Calculated properties

When p-type conduction in CrCa2N3 (space group P-1, No. 2) is calculated with HSE06+SOC, the largest ratio of power factor to scattering time at 300 K is 15 ×10¹⁰ W/(m K² s), the largest ratio of power factor to scattering time at 600 K is 21 ×10¹⁰ W/(m K² s) and the largest ratio of power factor to scattering time at 900 K is 20 ×10¹⁰ W/(m K² s).

We ran r2SCAN on Nb2Mg3O8 (space group Cmce, No. 64) (300 K) and found that its κL is 8.9 W/m-K, its isotopically pure lattice thermal conductivity is 8.9 W/m-K, its polycrystalline lattice thermal conductivity (100 nm grain size) is 5.5 W/m-K, its phonon thermal diffusivity is 3.5 mm²/s, its isochoric volumetric heat capacity is 2.56 MJ/(m³ K) and its anharmonic linewidth/frequency (heat-capacity-weighted, %) is 1.7.

When Hg2GeSiP4 (space group I-4) is calculated with r2SCAN, the gravimetric heat capacity at constant volume (298 K) is 0.279 J/(g K).

We ran r²SCAN+SOC on electrons in NaPO3NH3 (space group P63) and found that its thermoelectric power (TEP) at 600 K with doping of 1e+18 per cubic centimetre is -496 μV K⁻¹, its thermoelectric power (TEP) at 600 K with doping of 1e+19 per cubic centimetre is -300 μV K⁻¹ and its thermoelectric power (TEP) at 600 K with doping of 1e+20 per cubic centimetre is -126 μV K⁻¹.

We ran r2SCAN on BaBiO5As (space group P-1, No. 2) (600 K) and found that its 50% thermal conductivity accumulation frequency is 36 1/cm and its 90% thermal conductivity accumulation frequency is 374 1/cm.

We ran r²SCAN+rVV10 on C5H7CdCl2N3O3 (space group P-1, No. 2) (remark: without LO-TO splitting) and found that its top zone-centre optical mode is 3708 1/cm.

When I-WCu2S4 is calculated with r²SCAN+rVV10 and r²SCAN, the wavenumber ν̃ of the most intense IR line is 444 1/cm, the intensity of the strongest IR band is 459 km/mol, the total integrated IR intensity is 549 km/mol and the frequency of the highest polar LO mode is 456 1/cm.

When K6Si2O7 (space group P21/c, No. 14) is calculated with r2SCAN, the frequency of the highest polar LO mode is 998 1/cm.